Compound  Space group  expt.  Theory  Bulk modulus [GPa]
1T-NbSe2  P-3m1  NbSe2 (P63/mmc): bulk modulus 41 GPa  GFN1-xTB (tight binding)  71
cubic NbRu₂Mg  Fm-3m  -  PET-OMat-S (machine-learned potential)  184